Computed values

We ran PET-MAD-S 1.6 (machine-learned potential) on CaInF6 in Fm-3m and found that its G_H is 19.00 GPa, its Hill-averaged Young's modulus is 51.20 GPa, its single-crystal elastic constant C11 is 135.3 GPa, its single-crystal elastic constant C12 is 16.23 GPa, its single-crystal elastic constant C44 is 6.58 GPa and its VRH Poisson's ratio is 0.347.